## H2S/porous h-BN (one molecule, free-standing monolayer, one six-atom ring removed, one H on each of the 6 pore-edge atoms)
rev-vdW-DF2 on r2SCAN+rVV10 geometries results
remark: r2SCAN+rVV10 missed its lab check on the few such cases measured; partly strain, at r2SCAN+rVV10's lattice constant
energy relative to the free gas (at the transition state for passing through): 1.90 eV
barrier to pass through the sheet from its physisorption well: 2.10 eV

## one O2 molecule on free-standing graphene with a six-atom hole (one ring) whose 6 rim atoms are replaced by N
RPBE-D3(0) on r2SCAN+rVV10 geometries results
remark: r2SCAN+rVV10 missed its lab check on the few such cases measured; one such state, which may not be the lowest
energy relative to the free gas (dissociated and chemisorbed): 0.256 eV